Q: What does r²SCAN+rVV10 give for initially bare Ge(100), with buckled dimers (p(2×2)), after adsorbing 3.1 HBr per nm² (1.28 nm² cell) (remark: from a provisional projection)?
A: The mean Br-Ge ICOHP (added Br bonded to 1 Ge) is -5.64 eV and the mean Br-Ge bond order ICOBI (added Br bonded to 1 Ge) is 0.90.